With LAK on r²SCAN geometries, we obtain for a metal with a share of the trapped electrons at an O vacancy (charge 0) in amorphous In-Ga-Zn-O (In:Ga:Zn = 2:1:1) (remark: such values missed their lab check, which had only other elements; a learned potential made the glass; some sites may ionize in a larger cell; some sites include a lasting rearrangement of the glass) a site-averaged magnitude of C_Q for ¹¹⁵In coordinated to 5 O (10 sites) of 226 MHz.

With HSE06 on r²SCAN geometries, we obtain for C substituting for Ga at the As-core vacancy-type Frank partial dislocation in cubic GaAs (F-43m) (Burgers vector 1/3⟨111⟩, line along ⟨110⟩, fault plane (111), lowest core structure found, one defect per 16.0 Å of line) (remark: not checked against measurements) a most stable charge state at the dislocation core with the Fermi level at mid-gap of 0.00 e, a ground-state charge of the defect in bulk material away from the dislocation, E_F at the middle of the band gap of 1 e, a core-site defect level (+1/0) above bulk E_v of 0.57 eV, a core-site defect level (0/-1) above bulk E_v of 1.03 eV, a bulk defect level (+1/0) above E_v of 1.20 eV and a bulk defect level (0/-1) above E_v of 1.21 eV.

With transition-state theory on ωB97M-V//r²SCAN+rVV10, we obtain for the reaction O-H* + AlMe3 → O-AlMe2* + CH4 (first ligand exchange) on Ge(100)-(2×1), OH + H on every dimer, non-alternating (all OH on the same side of the dimer row) (1.28 nm² cell) (remark: r2SCAN+rVV10 missed its lab check on barriers) a log10 of the reaction rate per free site in s⁻¹ from the gas at 1 Torr and 300 °C of 4.2, a log10 of the reaction rate per free site in s⁻¹ from the gas at 1 Torr and 400 °C of 3.5, a log10(k/s⁻¹) from the adsorbed state at 100 °C of 0.5, a log10(k/s⁻¹) from the adsorbed state at 200 °C of 3.1, a log10(k/s⁻¹) from the adsorbed state at 300 °C of 4.9 and a log10(k/s⁻¹) from the adsorbed state at 400 °C of 6.1.

With DFT-HSE06, we obtain for Al on Hf's site next to Ti on Hf's site in monoclinic HfO2 (P21/c) (charge 0, spin 1/2, about C1 symmetry, nucleus: O with 1 Al at 1.85 Å and 2 Hf at 2.03 to 2.13 Å, 2.68 Å from the atom with the most spin) (remark: a lower, rearranged state exists) a p-projected spin magnetization within the atom's PAW sphere of 0.026 electrons.

Calculations on a surface Co atom (bonded to 7 Si, and to Ti of the adsorbate; 0.5 Å below the adsorbate-free surface's top heavy atom) beside intact adsorbed TiI4 on clean Si-Co-Si trilayer-terminated CoSi2(111) (coverage 0.91 per nm²) with r²SCAN+rVV10 (remark: partly dissociated, with a bond stretched by over 18%; at best metastable, as a reacted form is lower) yield a shortest Co-Si bond distance of 2.21 Å, a largest bond length d(Co–Si) of 2.43 Å and a length of the Co-Ti bond to the adsorbed species of 2.39 Å.

With DFT-r2SCAN, we obtain for the F(i)–Ge(Ga) center in wurtzite GaN (P6_3mc) (charge 0, Cs symmetry, local vibrational mode: the 6th highest of 8 found about its light atoms, mainly a stretch of Ge-F, in a phonon gap) (remark: its lab check passed, but had no case like this; further local modes may be missing) a ν_harm of 416 cm-1.

With HSE06 on r²SCAN geometries, we obtain for an O atom (bonded to 2 Ga and 1 Zn at 1.84 to 1.94 Å) (the 3rd highest in coupling of 3 such) in amorphous Ga-Zn-O with Ga:Zn = 2:1 (defect-free, quenched sample 5) (remark: such values missed their lab check; a learned potential made the glass) an oxygen-17 quadrupolar coupling C_Q of 4.15 MHz.

With PBE0-D3(BJ)/SMD//B3LYP-D4 with 12 explicit outer waters, we obtain for the aqueous complexation reaction Ru(C2H3O2)2(H2O)4⁺ + C2H3O2⁻ = Ru(C2H3O2)3(H2O)3⁰ + H2O (ligand, in any protonation state: acetate) (remark: the same calculation in ωB97M-V/SMD missed its lab check; the method's mean absolute error on like measurements is 3.3 log units) a log10 K_assoc at T = 25 °C of 1.7.

Calculations on the band of the symmetric Mo-F stretch of F bonded to Mo (mixed with the Al-O stretch of O bonded to three Al and Mo; one mode per cell) at the reacting site after the step MoF6 → MoF5* + F* on clean (0001) face of α-phase Al2O3 (1.4 nm² cell) with HSE06-D3(BJ) (remark: the product may have lower forms) yield a ⟨d⟩ of the stretching bonds of 1.831 Å.

With LAK on r²SCAN geometries, we obtain for a Ga atom (bonded to 4 O; to 5 O without the defect; 2.47 Å from the defect) at an O vacancy holding one H (charge +1; as H on metal; the missing O was bonded to 1 In and 3 Ga; nearest metals Ga at 1.9 Å, Ga at 2.1 Å, Ga at 2.5 Å, In at 2.5 Å and Ga at 3.2 Å) in amorphous In-Ga-Zn-O (In:Ga:Zn = 1:4:1) (remark: such values missed their lab check; a learned potential made the glass) a ⁷¹Ga quadrupolar coupling constant C_Q of 17.3 MHz.

With RPBE, we obtain for diffusion of F along the (11-22)[1-100] symmetric tilt GB in hcp Ru (remark: the same calculation in r2SCAN missed its lab check) an energy of substitutional F above the most favourable F configuration there of 0.00 eV and an E(F_i) − E(most stable F state there) of 1.13 eV.

With LAK on r²SCAN geometries, we obtain for an O atom (bonded to 3 In; 3.74 Å from the defect) at interstitial H (charge -1; as a hydroxyl; nearest metals In at 2.6 Å, In at 2.8 Å, In at 2.8 Å, In at 2.8 Å and In at 2.8 Å) in amorphous In-Zn-O with In:Zn = 5:1 (remark: such values missed their lab check; a learned potential made the glass; it may ionize in a larger cell; metals trap two of the electrons, and in HSE06 such forms are almost never as stable as charge +1; includes a lasting rearrangement of the glass; the sign means little, as η is near 1) an oxygen-17 quadrupolar coupling C_Q of -2.35 MHz.